amorphous In-Ga-Zn oxide (In:Ga:Zn = 10:1:1), Zn atom (bonded to 4 O and 1 H; to 4 O without the defect; 1.87 Å from the defect) at an O vacancy holding one H (charge +1; as H on metal; the missing O was bonded to 2 Ga and 1 Zn; nearest metals Ga at 1.8 Å, Zn at 1.9 Å, Ga at 2.8 Å, Ga at 3.2 Å and In at 3.5 Å) by r2SCAN (remark: such values missed their lab check; a learned potential made the glass) -> C_Q(⁶⁷Zn) -15.6 MHz, electric-field-gradient (EFG) asymmetry η 0.68
amorphous indium zinc oxide with an atomic In:Zn ratio of 1:2, Zn atom (bonded to 4 O; 2.94 Å from the defect) at interstitial H (charge +1; as a hydroxyl; nearest metals Zn at 2.3 Å, Zn at 2.5 Å, Zn at 2.5 Å, In at 2.6 Å and Zn at 2.7 Å) by HSE06 on r2SCAN geometries (remark: such values missed their lab check; a learned potential made the glass; the sign means little, as η is near 1) -> C_Q(⁶⁷Zn) 16.5 MHz
amorphous mixed oxide of indium, gallium and zinc in the atomic proportions 2:1:3, Zn atom (bonded to 3 O and 1 H; to 4 O without the defect; 1.84 Å from the defect) at an O vacancy holding one H (charge -1; as H on metal; the missing O was bonded to 2 In and 2 Zn; nearest metals Zn at 1.7 Å, In at 1.8 Å, Zn at 2.0 Å, In at 2.4 Å and In at 3.5 Å) by HSE06 on r2SCAN geometries (remark: such values missed their lab check; a learned potential made the glass; it may ionize in a larger cell; metals trap two of the electrons, and in HSE06 such forms are almost never as stable as charge +1) -> C_Q(⁶⁷Zn) 34.8 MHz
amorphous gallium zinc oxide with an atomic Ga:Zn ratio of 2:1, Zn atom (bonded to 3 O; to 4 O without the defect; 2.09 Å from the defect) at an O vacancy with one H 3.4 Å away (charge +1; as H on metal; the missing O was bonded to 2 Ga and 1 Zn; the metals nearest to the vacant site are Ga at 1.7 Å, Ga at 2.0 Å, Zn at 2.1 Å, Ga at 3.3 Å and Zn at 3.4 Å) by HSE06 on r2SCAN geometries (remark: such values missed their lab check; a learned potential made the glass) -> C_Q(⁶⁷Zn) 53.0 MHz